Calculated properties

We ran PBEsol+DMFT on AlPtCoMn (No. 216) (+1% biaxial strain parallel to (110), zero out-of-plane strain) and found that its calculated energy gap is 0.0 eV. We ran PBEsol on In₂Sc₆CN (No. 123) and found that its atomic volume is 18 Å3/atom. We ran PET-MAD-S 1.6+D3(BJ) (machine-learned potential) on oxammite (C₂H₁₀N₂O₅) (at 4 GPa) (remark: without LO-TO splitting) and found that its highest optical phonon frequency at Γ is 3312 1/cm. When cesium dichlorobromide (No. 194) ((0001) in-plane biaxial strain of +2%) is calculated with HSE06, the lattice parameter a is 5.823 angstrom, the unit-cell edge length c is 14.41 angstrom, the density ρ is 2.227 g/cm^3, the average nearest-neighbor distance is 2.684 angstrom, the distance from bromine to the closest atom in its first coordination shell is 2.387 angstrom and the maximum first-shell Br–neighbour separation r_max is 2.387 angstrom.